First-principles data

When ordered MgTe$_{0.75}$Se$_{0.25}$ (Pmn2$_{1}$, orthorhombic) (gap: G0W0, wavelength: 589, thickness: 30) is calculated with r2SCAN with independent particles and G0W0's gap, at 589 nm, the refractive index at 589 nm, if that lies below the direct gap is 2.21 and the birefringence at 589 nm, if that lies below the direct gap is 0.020.

We ran the study of a defect (r2SCAN, against HSE06's band edges) on V$_\text{O}$ in alpha-GaAsO$_{4}$ and found that its defect's formation energy in mid-gap, under the growth that favours it is 1.31 eV.

We ran DFT (r2SCAN) on the (01-12) surface of GaAlO3 (R32) and found that its surface energy is 1.7 J/m².

When TaZn$_{2}$Ga (P4/mmm, tetragonal) is calculated with DFT (r2SCAN), the bulk modulus is 148 GPa.

We ran r2SCANh on Li$_{7}$NbO$_{6}$ (R3, rhombohedral) and found that its volume is 9 Å³ per atom.

When ScPdGe (P-62m) is calculated with r2SCAN+rVV10, for the best-conducting or the mean polarisation (remark: above a zero of ε1 at 1.59 eV that is too damped to count), the energy of the lowest plasmon for the best-conducting or the mean polarisation is 16.10 eV.

When M′-NdTaO$_{4}$ (11$\bar{1}$) is calculated with DFT (r2SCAN), the surface energy is 0.9 J/m².

We ran DFT (r2SCAN) on AgS$_{2}$ (Pa$\bar{3}$, cubic) and found that its formation energy is -0.1 eV per atom.

When Hg2GeSe4 (I-4) (carriers: holes) is calculated with HSE06 with spin-orbit coupling where it matters, averaged at 300 K, over all directions, the mean hole mass in HSE06 is 0.654 mₑ.

We ran G0W0@r2SCAN on YCuSi2 (Cmcm) and found that its lifetime of electrons at 2 eV by G0W0 is 13.1 fs, its inelastic mean free path of electrons at 2 eV by G0W0 is 8.0 nm, its inelastic mean free path of electrons at 5 eV by G0W0 is 1.3 nm, its lifetime of holes at 2 eV by G0W0 is 14.7 fs and its inelastic mean free path of holes at 2 eV by G0W0 is 8.04 nm.

When Hf$_{3}$Sn (I4/mmm, tetragonal) is calculated with derived from Eliashberg theory (on r2SCAN's linear response, with PBEsol's spin-orbit correction), the depairing current density without defects is 0.82 MA/cm².

We ran hybrid DFT (HSE06) on chalcopyrite LiInTe$_{2}$ and found that its lattice thermal conductivity in its best direction at 300 K by the Boltzmann equation in HSE06 is 6.95 W/(m K).

When stannite-type Cu$_{2}$HgGeTe$_{4}$ is calculated with HSE06 with spin-orbit coupling where it matters, at 300 K, the density-of-states mass of the electrons in HSE06 is 0.25 mₑ.

We ran DFT (r2SCAN) on Zr$_{4}$NbTe$_{4}$ (I4/m, tetragonal) and found that its density is 7.17 g/cm³, its energy above competing phases is -1 meV/atom, its cohesive energy is 5.17 eV/atom and its states at Fermi level is 0.46 per eV per atom.

When MgBe$_{2}$Te$_{3}$ (Cc, monoclinic) is calculated with Boltzmann equation in r2SCAN+rVV10, the share of the lattice thermal conductivity that is tunnelling between modes at 300 K by the Boltzmann equation in r2SCAN is 0.72 %, the ratio of the best direction's lattice thermal conductivity to the worst's at 300 K by the Boltzmann equation in r2SCAN is 1.09, the lattice thermal conductivity in its worst direction at 300 K by the Boltzmann equation in r2SCAN is 14.66 W/(m K), the mean width of the phonons, as a share of their frequency, at 300 K by the Boltzmann equation in r2SCAN is 0.53 % and the mean lattice thermal conductivity at 300 K by the Boltzmann equation in r2SCAN is 15.46 W/(m K).

We ran perturbation theory (r2SCAN) on Li$_{2}$CaGeO$_{4}$ (I$\bar{4}$2m, tetragonal) and found that its electronic permittivity, as AMSET was given it is 3.1.

We ran r2SCAN+U on CuNiMnO$_{4}$ (P4$_{3}$22, tetragonal) and found that its formation energy is -1.4 eV per atom.

Measurements on FeF2 (amorphous) find a saturation moment per atom of 1.3 μB (film, approximate; saturated at high field, below 21 K, magnetization). We ran DFT (r2SCAN) on rutile FeF$_{2}$ and found that its magnetic moment is 0.0 μB per atom.

We ran an optimally tuned hybrid (PBE-based, with a spin-orbit correction) on Li$_{2}$CuSb (F$\bar{4}$3m, cubic) and found that its computed excess of the least direct gap over the band gap, by the optimally tuned hybrid is 0.83 eV.

We ran hybrid DFT (HSE06) on Ca$_{3}$Mo$_{2}$O$_{9}$ (C2/c, monoclinic) and found that its magnetic moment is 0.0 μB per atom.

When Ca$_{2}$HgCdS$_{4}$ (I$\bar{4}$2m, tetragonal) is calculated with r2SCAN+rVV10 with independent particles and HSE06's gap, the spread of the onset of absorption between polarisations is 0.00 eV, the electronic permittivity by independent particles is 4.78, the limiting solar efficiency of a film 500 nm thick is 8.1 % and the absorption coefficient at 589 nm is 0.00 per μm.

When Sc2SiTe (R-3m) is calculated with Boltzmann equation in the hybrid HSE06 (remark: without scattering by electrons; metallic, and in good metals electrons carry most of the heat; the lattice part leaves out scattering by electrons, so may be too high), the electronic thermal conductivity by Wiedemann Franz at 300 K (r2SCAN) is 34.00 W/(m K), the ratio of the best direction's lattice thermal conductivity to the worst's at 300 K by the Boltzmann equation in HSE06 is 1.01, the lattice thermal conductivity in its worst direction at 300 K by the Boltzmann equation in HSE06 is 8.31 W/(m K), the mean lattice thermal conductivity at 300 K by the Boltzmann equation in HSE06 is 8.37 W/(m K) and the mean lattice thermal conductivity in HSE06 at 300 K in grains of 20 nm is 3.48 W/(m K).

When ZrNb3N4 (Pm-3m) is calculated with DFT (r2SCAN), the volume is 11 Å³ per atom.

We ran DFT (r2SCAN) on Sr2P2Se6 (P21/c) and found that its magnetic moment is 0.0 μB per atom.